First-principles data

crystal & space group & system & method & remark & formation energy [eV] \\
\hline
ordered Mg0.5Cd0.5S0.5Se0.5 & P3m1 & neutral Cd vacancy (site 1 of 3), supercell size: 48 atoms, reference: pure elements & r2SCAN & doubtful & 4.0 \\